With PET-MAD-S 1.6 (machine-learned potential), we obtain for rhombohedral In2CTe (R3m) (remark: without LO-TO splitting) a maximum zone-center phonon frequency (no LO-TO splitting) of 531 cm^-1.
With PBE+D3, we obtain for monoclinic Ga4Se2STe3 (Cm) (remark: doubtful: it includes the strain energy of another functional's geometry) a formation energy from the elements of -0.36 eV per atom.